Computed values

According to DFT (r2SCAN), Be2Hg2STe3 (space group Pmm2) has an a-axis lattice constant of 4.107 Å, a cell length b of 4.176 Å, a c lattice constant of 12.22 Å, a theoretical density of 6.606 g cm⁻³ and a mean nearest-neighbor separation of 2.518 Å.

At the DFT (r2SCAN) level, MnIn (space group P6/mmm) (-2% uniaxial strain along [11-20]) shows an a-axis lattice constant of 5.601 Å, a c lattice constant of 4.711 Å, a theoretical density of 6.692 g cm⁻³, a mean nearest-neighbor separation of 2.781 Å, a minimum distance from In to its nearest neighbors of 2.747 Å and a maximum first-shell bond length around indium of 3.218 Å.

According to DFT (r2SCAN), RbLiZnO2 (space group I-4m2) has an a-axis lattice constant of 3.488 Å, a c lattice constant of 11.50 Å, a theoretical density of 4.506 g cm⁻³, a mean nearest-neighbor separation of 2.213 Å and a mean Rb–neighbor distance (22 nearest neighbors) of 3.343 Å.

At the DFT (r2SCAN) level, Hf2MoSiC4 (space group P3m1) (+2.25% axial strain in the [1-100] direction) shows an a-axis lattice constant of 3.393 Å, a c lattice constant of 11.22 Å, a theoretical density of 7.973 g cm⁻³, a mean nearest-neighbor separation of 2.002 Å, a minimum distance from C to its nearest neighbors of 1.888 Å and a maximum first-shell bond length around carbon of 2.207 Å.

At the DFT (r2SCAN) level, SnPbGe3Si3 (space group Pm) ((001) biaxial strain, ε = -2%) shows an a-axis lattice constant of 5.756 Å, a cell length b of 4.038 Å, a c lattice constant of 8.342 Å, a theoretical density of 5.378 g cm⁻³, a mean nearest-neighbor separation of 2.454 Å and a minimum distance from Pb to its nearest neighbors of 2.639 Å.

At the hybrid DFT (HSE06) level, MgIn2SnAs4 (space group I-42m) (at 2 GPa) shows an a-axis lattice constant of 6.034 Å, a c lattice constant of 11.93 Å, a theoretical density of 5.140 g cm⁻³, a mean nearest-neighbor separation of 2.594 Å, a minimum distance from Sn to its nearest neighbors of 2.592 Å and a maximum first-shell bond length around tin of 2.592 Å.

According to DFT (r2SCAN), CdInGaSe2Te2 (space group C2) (pressure: 2 GPa) has an a-axis lattice constant of 8.419 Å, a cell length b of 11.27 Å, a c lattice constant of 6.041 Å, a theoretical density of 5.665 g cm⁻³, a mean nearest-neighbor separation of 2.530 Å and a minimum distance from Ga to its nearest neighbors of 2.421 Å.

At the DFT (r2SCAN) level, Al3As2Sb (space group Imm2) ((010) biaxial strain, ε = +3%) shows an a-axis lattice constant of 4.257 Å, a cell length b of 12.21 Å, a c lattice constant of 6.015 Å, a theoretical density of 3.745 g cm⁻³, a mean nearest-neighbor separation of 2.518 Å and a minimum distance from Sb to its nearest neighbors of 2.680 Å.

According to DFT (r2SCAN), Sr2MnTeO6 (space group I4/m) (remark: not the ground state) has an a-axis lattice constant of 5.642 Å, a c lattice constant of 8.143 Å, a theoretical density of 5.814 g cm⁻³ and a mean nearest-neighbor separation of 2.087 Å.

At the DFT (r2SCAN) level, MgIn2SeS3 (space group P1) (+3.6% uniaxial strain along [100]) shows an a-axis lattice constant of 5.896 Å, a cell length b of 5.660 Å, a c lattice constant of 6.867 Å, a theoretical density of 3.820 g cm⁻³, a mean nearest-neighbor separation of 2.486 Å and a minimum distance from S to its nearest neighbors of 2.464 Å.

According to DFT (r2SCAN), Sc6InAlN8 (space group R3m) has an a-axis lattice constant of 3.166 Å, a c lattice constant of 61.65 Å, a theoretical density of 4.874 g cm⁻³ and a mean nearest-neighbor separation of 2.222 Å.

At the DFT (r2SCAN) level, hexagonal HfB2 (-1% axial strain in the [1-100] direction) shows an a-axis lattice constant of 3.113 Å, a c lattice constant of 3.490 Å, a theoretical density of 11.29 g cm⁻³, a mean nearest-neighbor separation of 2.028 Å, a minimum distance from Hf to its nearest neighbors of 2.502 Å and a maximum first-shell bond length around hafnium of 2.512 Å. When unstrained HfB2 (P6/mmm) is measured, the density is 11.2 g/cm³ (ceramic, bulk density). When unstrained HfB2 (ZrB2 type, hexagonal, P6/mmm) is measured, a = 3.141, c = 3.47 Å (X-ray diffraction).

According to DFT (r2SCAN), GaAlP2 (space group R3m) has an a-axis lattice constant of 3.862 Å, a c lattice constant of 18.92 Å, a theoretical density of 3.234 g cm⁻³, a mean nearest-neighbor separation of 2.365 Å and a minimum distance from Ga to any other atom of 2.366 Å.

At the hybrid DFT (HSE06) level, Cd3Sc3As3SeS2 (space group Cm) shows an a-axis lattice constant of 7.412 Å, a cell length b of 12.85 Å, a c lattice constant of 7.369 Å, a theoretical density of 4.219 g cm⁻³, a mean nearest-neighbor separation of 2.564 Å and a β (conventional cell) of 109.6 °.

At the hybrid DFT (HSE06) level, Hf4Au4InGa3 (space group P-43m) (pressure: 3 GPa) shows an a-axis lattice constant of 6.241 Å, a theoretical density of 12.47 g cm⁻³, a mean nearest-neighbor separation of 2.688 Å, a minimum distance from Ga to its nearest neighbors of 2.688 Å, a maximum first-shell bond length around gallium of 2.688 Å and a ΔV/V of -2.149 %.

According to DFT (r2SCAN), Ge2Sn4Se5Te (space group P3m1) ((11-20) biaxial strain, ε = -1%) has an a-axis lattice constant of 4.140 Å, a c lattice constant of 21.61 Å, a theoretical density of 5.870 g cm⁻³, a mean nearest-neighbor separation of 2.801 Å, a minimum distance from Ge to its nearest neighbors of 2.701 Å and a maximum first-shell bond length around germanium of 3.112 Å.

According to DFT (r2SCAN), GeSi5 (space group P2/m) has an a-axis lattice constant of 5.465 Å, a cell length b of 3.875 Å, a c lattice constant of 11.62 Å, a theoretical density of 2.875 g cm⁻³, a mean nearest-neighbor separation of 2.360 Å and a β (conventional cell) of 90.01 °.

At the hybrid DFT (HSE06) level, BaS3 (space group Aea2) shows an a-axis lattice constant of 7.084 Å, a cell length b of 8.554 Å, a c lattice constant of 7.604 Å, a theoretical density of 3.366 g cm⁻³ and a mean nearest-neighbor separation of 2.327 Å. In experiments on BaS3 (P-421m), the density is 3.94 g/cm³ (single crystal, X-ray density, X-ray diffraction).

According to DFT (r2SCAN), Cs2BaCaZnSe4 (space group Cm) has an a-axis lattice constant of 17.82 Å, a cell length b of 4.544 Å, a c lattice constant of 8.637 Å, a theoretical density of 4.151 g cm⁻³, a mean nearest-neighbor separation of 2.913 Å and a β (conventional cell) of 109.4 °.

At the DFT (r2SCAN) level, Ti2TaMoNb2C6 (space group C2) shows an a-axis lattice constant of 5.395 Å, a cell length b of 9.353 Å, a c lattice constant of 5.396 Å, a theoretical density of 8.155 g cm⁻³, a mean nearest-neighbor separation of 2.184 Å and a β (conventional cell) of 109.4 °.

At the DFT-PBEsol level, Na2BrCl (space group Cmmm) shows an a-axis lattice constant of 10.54 Å, a cell length b of 11.03 Å, a c lattice constant of 4.613 Å, a theoretical density of 2.000 g cm⁻³ and a mean nearest-neighbor separation of 2.710 Å.

According to DFT (r2SCAN), epsilon-Fe2N-type W2C has an a-axis lattice constant of 5.224 Å, a c lattice constant of 4.747 Å, a theoretical density of 16.86 g cm⁻³ and a mean nearest-neighbor separation of 2.099 Å. Experimentally, W2C (P-31m) has a = 5.184, c = 4.721 Å (ε-Fe2N type, powder, quenched from 2370-2670 K, neutron diffraction). Experimentally, W2C (phase not stated) has a density of 17.15 g/cm³ (given as specific gravity).

According to HSE06+D3, TeBr3 (space group Cm) has an a-axis lattice constant of 6.999 Å, a cell length b of 12.05 Å, a c lattice constant of 7.376 Å, a theoretical density of 4.149 g cm⁻³, a mean nearest-neighbor separation of 2.616 Å and a β (conventional cell) of 109.1 °.

At the DFT (r2SCAN) level, ZnHfO3 (space group R3c) shows an a-axis lattice constant of 5.282 Å, a c lattice constant of 14.33 Å, a theoretical density of 8.399 g cm⁻³, a mean nearest-neighbor separation of 2.002 Å, a minimum distance from Zn to its nearest neighbors of 1.990 Å and a maximum first-shell bond length around zinc of 1.990 Å.